Simulation summary

optB88-vdW//rev-vdW-DF2 predicts that the reaction CH3F* → CH3* + F* on Al-terminated Ni2Al3(10-11) (remark: the same calculation in rev-vdW-DF2 missed its lab check; a structure isn't fully relaxed) has an activation energy (Ea) relative to the adsorbed reactant state of 0.26 eV and a transition-state energy referenced to the vapour-phase reactant of -0.14 eV.

optB88-vdW//rev-vdW-DF2 predicts that the reaction CuCl* → Cu* + Cl* on Al/Cu-terminated η2-CuAl(001) (axes b < c < a) (remark: the same calculation in rev-vdW-DF2 missed its lab check) has an activation energy (Ea) relative to the adsorbed reactant state of 0.39 eV and a transition-state energy referenced to the vapour-phase reactant of -3.17 eV.

r2SCAN+rVV10//rev-vdW-DF2 gives the reaction MoH2Cp2* → MoH2(cyclo[CCHCHCHCH])(Cp)* + H* on Mo/N-terminated β-Mo2N(001) (remark: the same calculation in rev-vdW-DF2 missed its lab check; an adsorbate's ring lies on the surface, and has nearly left its metal; it probably has a faster way to split) an activation energy (Ea) relative to the adsorbed reactant state of 0.53 eV.

optB88-vdW//rev-vdW-DF2 predicts that the F-transfer step from adsorbed SiHF2 to the Rh(100) surface, SiHF2* → SiHF* + F* (remark: the same calculation in rev-vdW-DF2 missed its lab check; only an estimate, as no saddle converged; a reactant or product has no intact minimum; further bonds break past the saddle) has an activation energy (Ea) relative to the adsorbed reactant state of 0.24 eV.

r2SCAN+rVV10//rev-vdW-DF2 gives scission of chemisorbed Ti(C6H6) into adsorbed Ti and adsorbed C6H6 on Si/Ti-terminated Ti5Si3(0001) (remark: the same calculation in rev-vdW-DF2 missed its lab check; run without spin, with rev-vdW-DF2's change with spin added; the program warned about an electronic state) an activation energy (Ea) relative to the adsorbed reactant state of 1.08 eV.

r2SCAN+rVV10//rev-vdW-DF2 predicts that the reaction CHCHO* → HCO* + CH* on Ir(100) (remark: the same calculation in rev-vdW-DF2 missed its lab check) has an activation energy (Ea) relative to the adsorbed reactant state of 1.11 eV.

r2SCAN+rVV10//rev-vdW-DF2 gives the reaction AlH* → Al* + H* on Al/Cu-terminated θ-CuAl2(101) (remark: the same calculation in rev-vdW-DF2 missed its lab check) an activation energy (Ea) relative to the adsorbed reactant state of 0.32 eV.

optB88-vdW//rev-vdW-DF2 predicts that SiH2OCH(CH2N(CH3)2)(CH3)* + H* formation from SiH3OCH(CH2N(CH3)2)(CH3)* on a (111)-oriented Ni surface (remark: the same calculation in rev-vdW-DF2 missed its lab check; the path may rise further; it probably has a faster way to split; only an estimate, as no saddle converged) has an activation energy (Ea) relative to the adsorbed reactant state of 0.24 eV and a transition-state energy referenced to the vapour-phase reactant of -0.69 eV.

rev-vdW-DF2 predicts that the H-transfer step from adsorbed CH3CH2I to the Co(0001) surface, CH3CH2I* → CH3CHI* + H* (remark: this method missed its lab check; the path may rise further; only an estimate, as no saddle converged; a reactant or product has no intact minimum; further bonds break past the saddle) has an activation energy (Ea) relative to the adsorbed reactant state of 0.01 eV and a transition-state energy referenced to the vapour-phase reactant of -1.05 eV.

r2SCAN+rVV10//rev-vdW-DF2 predicts that the reaction Ni(iPr-dad)2* → Ni(CH3CH(CH3)NCHCHNC(CH3)CH3)(iPr-dad)* + H* on Al/Ni-terminated NiAl(110) precovered with 4.9 C2H5 per nm² (1.64 nm² cell, iPr-dad: 1,4-diisopropyl-1,4-diazabutadiene) (remark: the same calculation in rev-vdW-DF2 missed its lab check on clean surfaces' barriers; the barrier may be too high, as the path starts above the reactants' lowest state) has an activation energy (Ea) relative to the adsorbed reactant state of 1.32 eV, a transition-state energy referenced to the vapour-phase reactant of 0.54 eV and a transition-state destabilization relative to the clean surface, both energies referenced to the gas (positive = less stable) of 1.50 eV.

optB88-vdW//rev-vdW-DF2 predicts that the reaction Si2H6* → SiH3SiH2* + H* on Si-terminated tetragonal MoSi2(112) precovered with 16.9 F per nm² (1.24 nm² cell) (remark: the same calculation in rev-vdW-DF2 missed its lab check on clean surfaces' barriers; the surface itself rearranges; the layer has a lower arrangement that the search missed; the layer rearranges into a higher form than its reference, and a lower one may exist; may include a further rebuilding of the surface) has an activation energy (Ea) relative to the adsorbed reactant state of 1.28 eV.

r2SCAN+rVV10//rev-vdW-DF2 predicts that the reaction Si2H6* → 2 SiH3* on Ni/Si-terminated NiSi(111) precovered with 2.6 PF3 per nm² (1.16 nm² cell) (remark: the same calculation in rev-vdW-DF2 missed its lab check on clean surfaces' barriers; the surface itself rearranges; the layer rearranges into a higher form than its reference, and a lower one may exist) has an activation energy (Ea) relative to the adsorbed reactant state of 0.63 eV and a reverse barrier height, Eb,rev, from products at infinite separation on the surface of 2.39 eV.

optB88-vdW//rev-vdW-DF2 predicts that the elementary step *Al(N(CH3)2)(Me-amd) → *Al(Me-amd) + *N(CH3)2 over Al/Ru-terminated RuAl(110) (Me-amd: N,N'-dimethylacetamidinate) (remark: the same calculation in rev-vdW-DF2 missed its lab check) has an activation energy (Ea) relative to the adsorbed reactant state of 0.80 eV.

rev-vdW-DF2 gives *SiH4 → *SiH3 + *H on Ru(0001) predosed with chlorine to 6.9 atoms nm⁻² (slab cell with a surface area of 1.02 nm²) (remark: this method missed its lab check on clean surfaces' barriers; it may split as it lands) an activation energy (Ea) relative to the adsorbed reactant state of 0.19 eV.

r2SCAN+rVV10//rev-vdW-DF2 predicts that Si2H6(a) → SiH3SiH2(a) + H(a) on Si-terminated NiSi2(111) predosed to a coverage of 9.5 Cl atoms/nm² (slab cell with a surface area of 1.15 nm²) (remark: the same calculation in rev-vdW-DF2 missed its lab check on clean surfaces' barriers; the surface itself rearranges; the layer rearranges into a higher form than its reference, and a lower one may exist) has an activation energy (Ea) relative to the adsorbed reactant state of 1.63 eV, a reverse barrier height, Eb,rev, from products at infinite separation on the surface of 1.09 eV and a transition-state energy referenced to the vapour-phase reactant of 1.38 eV.

r2SCAN+rVV10//rev-vdW-DF2 gives the reaction HF* → F* + H* on Si-terminated ZrSi2(021) (axes c < a < b) (remark: the same calculation in rev-vdW-DF2 missed its lab check) an activation energy (Ea) relative to the adsorbed reactant state of 0.02 eV and a transition-state energy referenced to the vapour-phase reactant of -0.48 eV.

RPBE//rev-vdW-DF2 gives the reaction Si3H8* → SiH3SiH2SiH2* + H* on Ru/Si-terminated CsCl-type RuSi(110) precovered with 3.1 PF3 per nm² (0.97 nm² cell) (remark: an adsorbate has partly split; it may split as it lands) an activation energy (Ea) relative to the adsorbed reactant state of 0.34 eV.

r2SCAN+rVV10//rev-vdW-DF2 predicts that the reaction cyclo[C(CH3)CH2CH2CH2CH2]* → cyclo[C(CH3)CH2CH2CH2CH]* + H* on Hf/N-terminated HfN(100) (remark: the same calculation in rev-vdW-DF2 missed its lab check) has an activation energy (Ea) relative to the adsorbed reactant state of 1.26 eV.

rev-vdW-DF2 gives the reaction Hf(N(CH3)2)* → Hf(CH3NCH2)* + H* on Si-terminated HfSi(210) (axes b < c < a) (remark: this method missed its lab check; the barrier may be too low, as DFT didn't follow the whole path) an activation energy (Ea) relative to the adsorbed reactant state of 0.85 eV.

RPBE//rev-vdW-DF2 gives the H-transfer step from adsorbed CHCHCHCHCO to the Pt(111) surface, CHCHCHCHCO* → CCHCHCHCO* + H* an activation energy (Ea) relative to the adsorbed reactant state of 0.66 eV.

RPBE//rev-vdW-DF2 gives the reaction CoCl2* → CoCl* + Cl* on Al/Co-terminated CoAl(110) precovered with 6.6 H per nm² (0.91 nm² cell) (remark: the saddle is mainly another motion than the bond's breaking; the top lies below the separated reactants or products) an activation energy (Ea) relative to the adsorbed reactant state of -0.12 eV, a reverse barrier height, Eb,rev, from products at infinite separation on the surface of 0.54 eV and a transition-state energy referenced to the vapour-phase reactant of -1.76 eV.

RPBE//rev-vdW-DF2 gives the reaction Zr(C2H5)Cp2Cl* → ZrCp2Cl* + C2H5* on Al-terminated D023-ZrAl3(110) an activation energy (Ea) relative to the adsorbed reactant state of 0.81 eV.

RPBE//rev-vdW-DF2 predicts that the elementary step HCOOH* → HCO* + OH* over Mo(110) in the presence of 7.1 preadsorbed CO species per nm² (slab cell with a surface area of 1.12 nm²) has an activation energy (Ea) relative to the adsorbed reactant state of 0.22 eV and a transition-state destabilization relative to the clean surface, both energies referenced to the gas (positive = less stable) of 0.47 eV.

rev-vdW-DF2 gives the reaction TiCpCl3* → TiCpCl2* + Cl* on Si-terminated C49-TiSi2(021) (axes a < c < b) (remark: this method missed its lab check; an adsorbed state has a lower form, perhaps behind a barrier; DFT didn't follow the whole path) an activation energy (Ea) relative to the adsorbed reactant state of 0.15 eV.

optB88-vdW//rev-vdW-DF2 predicts that the reaction SiH2SiH2* → 2 SiH2* on Ni-terminated δ-Ni2Si(100) (axes b < a < c) precovered with 13.4 Si per nm² (1.05 nm² cell) (remark: the same calculation in rev-vdW-DF2 missed its lab check on clean surfaces' barriers; the surface itself rearranges; the barrier may be too high, as the path starts above the reactants' lowest state; the saddle has no imaginary mode on a rigid slab) has an activation energy (Ea) relative to the adsorbed reactant state of 1.00 eV.

optB88-vdW//rev-vdW-DF2 gives the formation of CH3* and Br* from adsorbed CH3Br on (010)-oriented ScSi with Sc/Si surface termination (Miller indices for c < a < b) (remark: the same calculation in rev-vdW-DF2 missed its lab check) an activation energy (Ea) relative to the adsorbed reactant state of 0.05 eV and a transition-state energy referenced to the vapour-phase reactant of -0.73 eV.

RPBE//rev-vdW-DF2 gives the reaction WH2Cp2* → WHCp2* + H* on W(110) (remark: an adsorbate's ring lies on the surface, and has nearly left its metal; it probably has a faster way to split) an activation energy (Ea) relative to the adsorbed reactant state of 0.23 eV.

rev-vdW-DF2 predicts that the reaction CH3* → CH2* + H* on Al/Rh-terminated RhAl(110) with 7.9 CH3 per nm² preadsorbed (slab cell with a surface area of 1.01 nm²) (remark: this method missed its lab check on clean surfaces' barriers) has an activation energy (Ea) relative to the adsorbed reactant state of 0.83 eV, a reverse barrier height, Eb,rev, from products at infinite separation on the surface of 0.57 eV and a transition-state destabilization relative to the clean surface, both energies referenced to the gas (positive = less stable) of 1.17 eV.

r2SCAN+rVV10//rev-vdW-DF2 gives the reaction Ta(CH3O)4(NH2)* → Ta(CH3O)4(NH)* + H* on N-terminated ε-TaN(10-11) (remark: the same calculation in rev-vdW-DF2 missed its lab check; a bond is so stretched that an adsorbate may be little more than its pieces) an activation energy (Ea) relative to the adsorbed reactant state of 1.24 eV.

RPBE//rev-vdW-DF2 gives Ta(CH3)3Cl2(a) → Ta(CH2)(CH3)2Cl2(a) + H(a) on Al-terminated Al3Ta(110) predosed to a coverage of 17.9 Ta atoms/nm² (slab cell with a surface area of 1.4 nm²) (remark: it may split as it lands) an activation energy (Ea) relative to the adsorbed reactant state of 0.24 eV.

RPBE//rev-vdW-DF2 predicts that the surface reaction IrCl(CO)3* → Ir(CO)3* + Cl* over IrSi(011), Si-terminated, axes b < a < c, with a preadsorbed I density of 7.6 per nm² (slab cell with a surface area of 1.57 nm²) (remark: the saddle has no imaginary mode on a rigid slab; the layer rearranges into a higher form than its reference, and a lower one may exist; the reactant is unbound in this method, so this means little) has an activation energy (Ea) relative to the adsorbed reactant state of 3.61 eV.

rev-vdW-DF2 predicts that Co(CO)3(NO)* → Co(CO)2(NO)* + CO* on Cl-precovered (6.8 nm⁻²) Co/Si-terminated CoSi(100) (slab cell with a surface area of 1.17 nm²) (remark: this method missed its lab check on clean surfaces' barriers; the surface itself rearranges; a bond is so stretched that an adsorbate may be little more than its pieces; the layer rearranges into a higher form than its reference, and a lower one may exist) has an activation energy (Ea) relative to the adsorbed reactant state of 1.22 eV.